DFT results

r2SCAN+rVV10 run on rock-salt PbSe in Fm-3m, Ti on Pb's site (remark: this charge state isn't settled) finished: r_min(Ti–Se), charge state q = +2 = 2.61 angstrom, Ti dopant offset from the lattice site at q = +2 = 0.02 angstrom, r_min(Ti–Se), charge state q = +1 = 2.66 angstrom, Ti dopant offset from the lattice site at q = +1 = 0.01 angstrom